First-principles data

compound	case	method	remark	result
interstitial C near the interface of SiO₂ with the ±c faces of 4H-SiC	4.2 Å into the 4H-SiC from interface 1, the Si face, (0001), of 4H-SiC against SiO2, bonded to 1 C + 2 Si at charge +2, bonded to 1 C + 3 Si at charge -2	HSE06 hybrid DFT	one site in one model; a lower state of another sort isn't counted; its depth differs with its charge; this method missed its lab check	effective correlation energy U for defect charge q = 0 1.09 eV; effective correlation energy U for defect charge q = -1 0.58 eV
interstitial O₂ molecule in amorphous In-Ga-Zn oxide (In:Ga:Zn = 4:2:3)	at a site beside a void where it rests at charge 0 as a triplet O2 molecule, with O bonded to no metal, and O bonded to In at 2.58 Å	DD-PBE0	a learned potential made the glass; not checked against measurements, and a related check on crystals missed; one site in one model	effective correlation energy U 0.21 eV
oxygen vacancy (V_O) close to the interface between amorphous HfO₂ and amorphous In₃GaZn₂O₈	0.7 Å into the amorphous In3GaZn2O8 from interface 2, at a site bonded to 1 Hf + 3 In	HSE06 hybrid DFT	one site in one model; not converged with the cell's size; a lower structure may be missing; this method missed its lab check	effective correlation energy U for defect charge q = +1 -0.87 eV
oxygen vacancy (V_O) close to the interface between amorphous HfO₂ and amorphous Al₂O₃	5.2 Å into the amorphous HfO2 from interface 2, at a site bonded to 4 Hf	HSE06 hybrid DFT	one site in one model; a lower structure may be missing; this method missed its lab check	effective correlation energy U for defect charge q = +1 -0.18 eV
an O vacancy near the interface of SiO2 on GaN(1-100)	1.4 Å into the amorphous SiO2 from interface 2, at a site bonded to 2 Si	r2SCAN meta-GGA	one site in one model; the same calculation in HSE06 missed its lab check	effective correlation energy U for defect charge q = +1 -0.53 eV
silicon vacancy (V_Si) in the vicinity of the Si(110)-SiO₂ interface	4.7 Å into the Si from interface 1, at a site bonded to 4 Si	TASK	one site in one model; a nearby site is lower; a lower state of another sort isn't counted; the same calculation in HSE06 missed its lab check	effective correlation energy U for defect charge q = +1 0.19 eV; effective correlation energy U for defect charge q = 0 0.88 eV
interstitial O in amorphous In-Ga-Zn oxide (In:Ga:Zn = 2:1:1)	at a site where it rests at charge 0 as a peroxide ion, with O bonded to Ga at 1.87 Å, In at 2.22 Å, and O bonded to Zn at 2.12 Å, In at 2.13 Å, In at 2.50 Å	r2SCAN meta-GGA	a learned potential made the glass; not checked against measurements, and a related check on crystals missed; a single hole may be bound too weakly; one site in one model; includes a lasting rearrangement of the glass	effective correlation energy U -0.30 eV
interstitial hydrogen near the Si₄O₅N₂/Si(001) heterointerface	0.1 Å into the Si from interface 1, bonded to 1 N at charge +1, bonded to 1 Si at charge -1	r2SCAN meta-GGA	one site in one model; the same calculation in HSE06 missed its lab check	effective correlation energy U for defect charge q = 0 -0.81 eV
substitutional nitrogen impurity (N_O) in low-density (5.53 g cm⁻³) amorphous InGaZnO₄	at an O site originally bonded to Ga at 1.87 Å, In at 2.11 Å, In at 2.24 Å, In at 2.42 Å	DD-PBE0	a learned potential made the glass; not checked against measurements, and a related check on crystals missed; a single hole may be bound too weakly; one site in one model; includes a lasting rearrangement of the glass	effective correlation energy U -0.83 eV
interstitial O₂ molecule in amorphous In-Ga-Zn oxide (In:Ga:Zn = 3:1:2)	at a site beside a void where it rests at charge 0 as a triplet O2 molecule, with O bonded to In at 2.64 Å, and O bonded to In at 2.53 Å, In at 2.59 Å	DD-PBE0	a learned potential made the glass; not checked against measurements, and a related check on crystals missed; one site in one model	effective correlation energy U 0.17 eV
an O vacancy near the interface of amorphous HfO2 on amorphous InGaZn4O7	4.0 Å into the amorphous InGaZn4O7 from interface 1, at a site bonded to 1 In + 3 Zn	HSE06 hybrid DFT	one site in one model; a nearby site is lower; a lower state of another sort isn't counted; not converged with the cell's size; a lower structure may be missing; this method missed its lab check	effective correlation energy U for defect charge q = +1 -0.78 eV
N_O in amorphous In-Ga-Zn-O (In:Ga:Zn = 1:1:4)	at an O site originally bonded to Zn at 1.97 Å, Zn at 1.97 Å, In at 2.08 Å, In at 2.48 Å	DD-PBE0	a learned potential made the glass; not checked against measurements, and a related check on crystals missed; a single hole may be bound too weakly; one site in one model	effective correlation energy U -0.25 eV
near-interface V_O, monoclinic HfO₂(001) on amorphous SiO₂	2.6 Å into the monoclinic HfO2 from interface 2, at a site bonded to 4 Hf	HISS	one site in one model; the same calculation in HSE06 missed its lab check	effective correlation energy U for defect charge q = +1 0.23 eV
an interstitial O2 molecule in amorphous In-Ga oxide (In:Ga = 2:1)	at a site beside a void where it rests at charge 0 as a triplet O2 molecule, with O bonded to In at 2.62 Å, and O bonded to no metal	HSE06 (relaxed in HSE06)	a learned potential made the glass; not checked against measurements, and a related check on crystals missed; one site in one model	effective correlation energy U 0.30 eV
+2 charge state of a peroxide created by self-trapping of holes in a-In-Ga-O (In-to-Ga ratio of 1 to 1)	on atoms within a few Å of an O site at the top of the valence band, originally bonded to Ga at 1.85 Å, In at 2.06 Å, In at 2.16 Å	r2SCAN meta-GGA	a learned potential made the glass; not checked against measurements, and a related check on crystals missed; a single hole may be bound too weakly; one site in one model	effective correlation energy U -0.31 eV
N on O's site in amorphous In-Ga-Zn oxide (In:Ga:Zn = 10:1:1)	mean over 3 sites with 3 In around the replaced O	HSE06 hybrid DFT	a learned potential made the glass; not checked against measurements, and a related check on crystals missed; a single hole may be bound too weakly	effective correlation energy U 0.57 eV